Calculated properties

Calculations on intermetallic MgPt$_{2}$In [I4/mmm, tetragonal] with PET-OMat-S (machine-learned potential) yield a shear modulus (Hill average) of 51.79 GPa, a Young's modulus (Hill average) of 137.7 GPa, an elastic constant C11 of 184.1 GPa, an elastic constant C12 of 90.05 GPa, an elastic constant C13 of 120.9 GPa and an elastic constant C33 of 189.8 GPa.
With PBEsol+D3, we obtain for CaZn2Si2 [I4/mmm] a density of states within about 0.2 eV of the Fermi level of 0.212 states/eV per atom.
Calculations on ordered Al$_{0.8}$Ga$_{0.2}$P$_{0.2}$As$_{0.8}$ [R3m, rhombohedral] with BEEF-vdW yield an energy of formation of -0.48 eV per atom.
Calculations on the magnesium tantalum nitride Mg$_{3}$TaN$_{3}$ [Cmcm, orthorhombic] (biaxially strained by +2% in the (100) plane) with TM (remark: doubtful: the gap is so narrow that the bands may be crossed or inverted) yield a theoretical band gap of 0.02 eV.